Simulation summary

BEEF-vdW on rescaled rev-vdW-DF2 geometries run on stepped Mo(321) with one Mo atom at a depth of 0.7 Å replaced by W (remark: the same calculation in rev-vdW-DF2 missed its lab check on pure metals) finished: substitution energy (W taken from solid W, Mo returned to solid Mo) = 0.19 eV, segregation energy (from the like site 4.0 Å deep, negative if this site is favored) = 0.18 eV
BEEF-vdW on rescaled rev-vdW-DF2 geometries run on single F-for-Ni substitution 3.3 Å under the mixed Ni–Si termination of NiSi(010), b < a < c setting, F relaxes off-site (remark: the same calculation in rev-vdW-DF2 missed its lab check on pure metals) finished: substitution energy (F taken from gaseous HF minus ½ H2, Ni returned to ferromagnetic solid Ni) = 3.27 eV, segregation energy (from the like site 5.0 Å deep, negative if this site is favored) = -0.15 eV
rev-vdW-DF2 run on In_Ir substitutional defect in the outermost plane of the stepped Ir(211) facet (remark: this method missed its lab check on pure metals) finished: substitution energy (In taken from gaseous InH3 minus 3/2 H2, Ir returned to solid Ir) = -4.10 eV, segregation energy (from the like site 4.6 Å deep, negative if this site is favored) = -2.83 eV
RPBE on rescaled rev-vdW-DF2 geometries run on substitutional W at a top-layer Si site of the Si-terminated tetragonal MoSi2(112) surface (remark: the same calculation in rev-vdW-DF2 missed its lab check on pure metals) finished: substitution energy (W taken from solid W, Si returned to solid Si) = 2.58 eV, segregation energy (from the like site 4.4 Å deep, negative if this site is favored) = 0.14 eV
r²SCAN+rVV10 on rescaled rev-vdW-DF2 geometries run on P in place of one Si atom 4.4 Å below the Si-terminated C54-TiSi2(111) surface, axes a < b < c (remark: the same calculation in rev-vdW-DF2 missed its lab check on pure metals; the clean surface is partly reconstructed) finished: substitution energy (P taken from gaseous PH3 minus 3/2 H2, Si returned to solid Si) = -0.49 eV
RPBE on rescaled rev-vdW-DF2 geometries run on In substituting for one Rh atom at a depth of 4.3 Å in Rh(111) (remark: the same calculation in rev-vdW-DF2 missed its lab check on pure metals) finished: substitution energy (In taken from gaseous InH3 minus 3/2 H2, Rh returned to solid Rh) = -1.75 eV
RPBE on rescaled rev-vdW-DF2 geometries run on Pd in place of one Ru atom 2.1 Å below the Ru(0001) surface (remark: the same calculation in rev-vdW-DF2 missed its lab check on pure metals) finished: substitution energy (Pd taken from solid Pd, Ru returned to solid Ru) = 0.79 eV, segregation energy (from the like site 4.2 Å deep, negative if this site is favored) = 0.32 eV
RPBE on rescaled rev-vdW-DF2 geometries run on one Ta atom filling a single Rh vacancy 0.2 Å beneath the Al/Rh-terminated (110) facet of RhAl (remark: the same calculation in rev-vdW-DF2 missed its lab check on pure metals) finished: substitution energy (Ta taken from solid Ta, Rh returned to solid Rh) = 2.86 eV, segregation energy (from the like site 4.3 Å deep, negative if this site is favored) = -0.57 eV
rev-vdW-DF2 run on In substituting for one Si atom in the outermost atomic layer of Si-terminated CoSi2(111) (remark: this method missed its lab check on pure metals; the thin clean slab is slightly more stable with its upper planes slid) finished: substitution energy (In taken from gaseous InH3 minus 3/2 H2, Si returned to solid Si) = -1.78 eV, segregation energy (from the like site 6.1 Å deep, negative if this site is favored) = -1.64 eV
rev-vdW-DF2 run on In in place of one Ni atom 4.4 Å below the Ni-terminated δ-Ni2Si(100) surface, axes b < a < c (remark: this method missed its lab check on pure metals; the clean slab may be magnetic) finished: substitution energy (In taken from gaseous InH3 minus 3/2 H2, Ni returned to ferromagnetic solid Ni) = 0.47 eV